DFT results

1. the reaction RuCl2* + H* → RuCl* + HCl* on Ru/Si-terminated CsCl-type RuSi(110): rev-vdW-DF2 Ru–Cl distance in the transition state, breaking bond 4.47 angstrom, transition-state Cl–H distance for the bond being formed 1.50 angstrom, absolute value of the transition-state imaginary frequency, frozen slab 446 cm-1, net Bader charge of the adsorbate at the transition state -1.09 e, E_ZPE(TS) − E_ZPE(IS) -0.09 eV